Cr2TaNbC4 (11-20) (R-3m, rhombohedral) (d_slab = 4.6 Å) was studied in SevenNet-0 (machine-learned potential), where its specific surface energy equals 2.4 J m⁻². TaCo2Ni (0001) (R-3m, rhombohedral) (d_slab = 6.2 Å) was studied in r2SCAN meta-GGA (remark: doubtful: it includes the strain energy of another functional's geometry), where its specific surface energy equals 2.8 J m⁻². ScPd7As2 (1 0 0) (I4/mmm, tetragonal) (d_slab = 6.0 Å) was studied in PET-OMat-S (machine-learned potential), where its specific surface energy equals 1.2 J m⁻². marcasite-type nickel diselenide (1 0 0) (Pnnm, orthorhombic) (d_slab = 12.1 Å) was studied in HSE06 hybrid DFT (remark: doubtful: it includes the strain energy of another functional's geometry), where its specific surface energy equals 0.7 J m⁻². The (101) surface of Sr2PdGa10 (I4/mmm) (8.6 Å film) was studied in PET-OMAD-S (machine-learned potential), where its specific surface energy equals 0.8 J m⁻². Within r2SCAN meta-GGA, NaLuO2 (10-10) (R-3m, rhombohedral) (d_slab = 3.8 Å) is found to have a specific surface energy of 1.5 J m⁻². The (11-20) surface of Sc4PtCu2Al (R-3m) (11.5 Å film) was studied in HISS (remark: doubtful: it includes the strain energy of another functional's geometry), where its specific surface energy equals 1.4 J m⁻². Within DFT (PBEsol), WCo8 (0 0 1) (I4/mmm, tetragonal) (d_slab = 7.0 Å) is found to have a specific surface energy of 3.2 J m⁻². Sc2InS (11-20) (R3m, rhombohedral) (d_slab = 7.0 Å) was studied in r2SCAN meta-GGA, where its specific surface energy equals 1.1 J m⁻². Within PET-OMat-S (machine-learned potential), Mn3Ge2 (10-11) (R-3m, rhombohedral) (d_slab = 12.6 Å) is found to have a specific surface energy of 1.5 J m⁻². Within Stillinger-Weber (force field), the (010) surface of Cd4HgSeTe4 (Cm) (9.1 Å film) is found to have a specific surface energy of 0.6 J m⁻². CsAcTe2 (11-20) (R-3m, rhombohedral) (d_slab = 9.7 Å) was studied in HSE06 hybrid DFT, where its specific surface energy equals 0.4 J m⁻².